Computed values

1. Y$_{2}$Pd$_{2}$In$_{3}$ [C2/m]: r2SCAN Y 4d orbital occupancy per atom 1.9, occupied Y 4d band centre relative to E$_{F}$ -2.14 eV, Pd 4d orbital occupancy per atom 9.3, occupied Pd 4d band centre relative to E$_{F}$ -3.45 eV, In 5s orbital occupancy per atom 1.1, occupied In 5s band centre relative to E$_{F}$ -6.10 eV
2. Mg$_{4}$IrAg$_{2}$ [R$\bar{3}$m]: r2SCAN Ir 5d orbital occupancy per atom 8.8, occupied Ir 5d band centre relative to E$_{F}$ -2.00 eV, Ag 4d orbital occupancy per atom 9.9, occupied Ag 4d band centre relative to E$_{F}$ -5.38 eV
3. ScIrZnGa [F$\bar{4}$3m]: r2SCAN Ga 4s orbital occupancy per atom 1.2, occupied Ga 4s band centre relative to E$_{F}$ -7.23 eV, Ga 4p orbital occupancy per atom 2.7, occupied Ga 4p band centre relative to E$_{F}$ -3.36 eV
4. Pd$_{12}$Au$_{3}$Ge [P4/mmm]: r2SCAN Ge 4p orbital occupancy per atom 2.5, occupied Ge 4p band centre relative to E$_{F}$ -4.46 eV